Compound & Space group & System & Method & Remark & Result \\
\hline
monoclinic PdCu3Ca2Ge2P2 & C2 & (001) in-plane biaxial strain of +0.8% & r²SCAN & - & lattice parameter a 5.785 Å; lattice parameter b 10.17 Å; c lattice constant 5.708 Å; mass per unit volume 5.780 g cm⁻³; mean nearest-neighbor separation 2.532 Å; minimum first-shell coordination distance d_min of Cu 2.378 Å \\
trigonal Hg2RaP2 & P-3m1 & - & HSE06 & doubtful: it includes the strain energy of another functional's geometry & formation energy per atom -0.38 eV/atom \\
triclinic C16H48Ge4Al2P2 & P-1 & - & HSE06+D3 & - & calculated band-gap energy 5.02 eV \\
FeCoNi & Amm2 & on the lattice of FePtNi & PBEsol & - & mean nearest-neighbor separation 2.549 Å; ⟨d⟩ from the Co site to its 12 NNs 2.595 Å \\
tetragonal TaYGe & P4/nmm & - & HSE06 & - & atomic volume 21.1 A^3/atom \\
trigonal Al2Co8MoW & P3m1 & - & EAM (force field) & - & atomic volume 13.1 A^3/atom \\
trigonal In4Cu3Ni5 & P3m1 & at p = 8 GPa & r²SCAN & - & lattice parameter a 4.194 Å; c lattice constant 10.44 Å; mass per unit volume 9.855 g cm⁻³; mean nearest-neighbor separation 2.537 Å; minimum first-shell coordination distance d_min of Cu 2.485 Å; distance from copper to the furthest atom in its first coordination sphere 3.012 Å \\
trigonal manganese(II) perrhenate & P-3m1 & (0001) in-plane biaxial strain of +1% & r²SCAN+rVV10 & not the ground state & relative change in the (0001) interplanar spacing -3.177 % \\